Simulation summary

RPBE run on Al2O3, slab cut parallel to the (100) plane, about 12 Å thick, with In for the outermost Al finished: electron affinity = 3.1 eV
PBEsol run on GeSiO4 (No. 4), (0 0 1) facet, 14.0 Å film finished: electron affinity = 5.4 eV
r²SCAN+rVV10 run on VOCl (No. 59), two-dimensional structure, 1 layer finished: electron affinity = 5.4 eV
PBE run on anatase-type ZrO2 (No. 141), (1 0 0) facet, 4.0 Å film finished: electron affinity = 3.1 eV; vs measured: ZrO2 (phase not stated): electron affinity 2.07 eV